Formula & Symmetry & Method & Result \\
\hline
C14H15NO4 & P-1 & r2SCAN+rVV10 & H–O nearest-neighbor distance 0.98 Å; C–H nearest-neighbor distance 1.08 Å; C–O nearest-neighbor distance 1.22 Å; shortest C–C distance 1.37 Å; C–N nearest-neighbor distance 1.39 Å \\
SrPdSn₂Si & I4mm, tetragonal & r²SCAN & Pd–Si nearest-neighbor distance 2.35 Å; Pd–Sn nearest-neighbor distance 2.71 Å; Sr–Si nearest-neighbor distance 3.43 Å \\
TaRhGe & F-43m, cubic & r²SCAN & Rh–Ge nearest-neighbor distance 2.57 Å; Ta–Rh nearest-neighbor distance 2.57 Å \\
Sc₃NiPt₂ & P-3m1, trigonal & r²SCAN & Sc–Ni nearest-neighbor distance 2.75 Å; Sc–Pt nearest-neighbor distance 2.75 Å \\